DFT results

1. F2 O2 S1 in No. 92: r2SCAN+rVV10 shifted to the HSE06 gap no(589 nm) 1.49, index of refraction for c-polarized light (589 nm) 1.43
2. O8 P2 Sr1 V1 Zn1 in No. 2: r2SCAN+U shifted to the HSE06 gap refractive index for 589 nm light polarised at an angle of 29° to the b-axis 1.72, principal index of refraction at λ = 589 nm with vibration direction 26° from c 1.73, principal refractive index at 589 nm (39° from a) 1.75
3. C10H8CdN6S2 in Cmce: r2SCAN+rVV10 shifted to the HSE06 gap refractive index along the a axis at 589 nm 1.71, nb(589 nm) 1.83, index of refraction for c-polarized light (589 nm) 2.08
4. Na3Sr3Sb2P in P-62m: r2SCAN+rVV10 shifted to the HSE06 gap no(589 nm) 3.40, index of refraction for c-polarized light (589 nm) 3.42
5. Cd1 Na6 O4 in No. 137: r2SCAN shifted to the HSE06 gap no(589 nm) 1.82, index of refraction for c-polarized light (589 nm) 1.79
6. Cs6H2Br3F in C2/m: r2SCAN+rVV10 shifted to the HSE06 gap nb(589 nm) 1.67, principal refractive index at 589 nm (50° from a) 1.67, principal index of refraction at λ = 589 nm with vibration direction 35° from c 1.69
7. F3 In2 in No. 12: r2SCAN shifted to the HSE06 gap principal refractive index at 589 nm (44° from a) 2.10, nb(589 nm) 2.32, principal index of refraction at λ = 589 nm with vibration direction 21° from c 2.33
8. Ba4 Br4 Ge1 in No. 12: r2SCAN+rVV10 shifted to the HSE06 gap refractive index at 589 nm normal to the ab plane 2.58, refractive index along the a axis at 589 nm 2.47, nb(589 nm) 2.22
9. Bi1 La2 Rb3 Se6 in No. 12: r2SCAN+rVV10 shifted to the HSE06 gap refractive index at 589 nm normal to the ab plane 2.46, nb(589 nm) 2.69, refractive index along the a axis at 589 nm 2.69
10. Au1 Br6 Cu2 Tl2 in No. 2: r2SCAN+rVV10 shifted to the HSE06 gap refractive index for 589 nm light polarised at an angle of 12° to the b-axis 1.74, principal refractive index at 589 nm (34° from a) 2.23, principal index of refraction at λ = 589 nm with vibration direction 43° from c 2.42
11. CsRb3Tl2F6 in C2/m: r2SCAN shifted to the HSE06 gap principal index of refraction at λ = 589 nm with vibration direction 32° from c 1.66, principal refractive index at 589 nm (46° from a) 1.68, nb(589 nm) 1.68
12. F1 O4 Sb3 in No. 9: r2SCAN+rVV10 shifted to the HSE06 gap nb(589 nm) 2.09, principal refractive index at 589 nm (32° from a) 2.14, principal index of refraction at λ = 589 nm with vibration direction 20° from c 2.23
13. Ce2 O5 Ra1 V1 in No. 71: r2SCAN+U shifted to the HSE06 gap refractive index along the a axis at 589 nm 2.52, nb(589 nm) 2.29, index of refraction for c-polarized light (589 nm) 2.78
14. K4TlY3O8 in R-3m: r2SCAN shifted to the HSE06 gap no(589 nm) 1.98, index of refraction for c-polarized light (589 nm) 1.86
15. F5 Fr2 Tl3 in No. 12: r2SCAN shifted to the HSE06 gap principal refractive index at 589 nm (6° from a) 1.88, n(589 nm) nearly ⊥ ab 1.90, nb(589 nm) 1.92
16. Br1 Ce1 O2 Sr1 in No. 36: r2SCAN+U shifted to the HSE06 gap refractive index along the a axis at 589 nm 1.92, nb(589 nm) 1.88, index of refraction for c-polarized light (589 nm) 1.97